Simulation summary

crystal  symmetry  case  functional  remark  result  measured
ZrSn2S4Se2  P3m1  -1.5% uniaxial strain along [11-20]  HSE06+D3(BJ)  -  V/N 22.3 Å³ per atom  -
In2Ga3BSb6  Pmm2  -  PET-MAD-S 1.6 (machine-learned potential)  -  incompressibility 52 GPa  -
InGa3As4  P3m1  -  HSE12  -  calculated smallest valence-to-conduction band gap at the same k-point 1.067 eV  In0.25Ga0.75As (alloy, F-43m): band gap = 1.18 eV (film, strained on GaAs, optical measurement)
Ti₂RuPdGa₂  P6̄m2, no. 187  at 12 GPa  r2SCAN  -  calculated E_g 0.00 eV  -
SrZn3O4  Pm-3m  -  HSE06  -  formation energy -1.46 eV/atom  -
Sr2CaO3  P-3m1  -  LDA  -  Debye temperature Θ_D from the average sound velocity 503.4 K  -
AgCoIn2Bi2  F222  -  r2SCAN  without LO-TO splitting  highest phonon wavenumber at q = 0 (without LO–TO splitting) 145 1/cm  -
TaMo₅  Cmmm, no. 65  +1% biaxial strain in the (001) plane  r2SCAN  without LO-TO splitting  highest phonon wavenumber at q = 0 (without LO–TO splitting) 270 1/cm  -
Heusler TiCo₂Ga  -  -  HSE06  doubtful  calculated E_g 0.00 eV  -
K₂GaBiO₄  P2/m, no. 10  -  HISS+SOC  -  calculated E_g 2.43 eV  -
YCuMnGe₂  I4̄m2, no. 119  -  PBEsol  -  lowest zone-centre optic mode frequency (negative when imaginary) 106.5 1/cm  -
Zn₃HgSSeTe₂  Cm, no. 8  -  r2SCAN  -  mean separation ⟨d⟩ between mercury and its 4 closest neighbors 2.724 angstrom; mean separation ⟨d⟩ between zinc and its 4 closest neighbors 2.532 angstrom  -
YScSn  P4/nmm, no. 129  -  MACE-MPA-0 (machine-learned potential)  -  Voigt–Reuss–Hill shear modulus 36.62 GPa; Hill Young's modulus E_H 90.97 GPa; single-crystal elastic constant C11 97.07 GPa; single-crystal elastic constant C12 45.56 GPa; single-crystal elastic constant C13 33.74 GPa; single-crystal elastic constant C33 109.0 GPa  -
BaNiF₆  R3̄m, no. 166  -  r2SCAN  -  V/N 13.5 Å³ per atom  -
GaBiSe2  C2/m  -  PBEsol  -  V/N 25.1 Å³ per atom  -
ScAlO₃  Pmn2₁, no. 31  -  BLYP  -  calculated smallest valence-to-conduction band gap at the same k-point 3.494 eV  -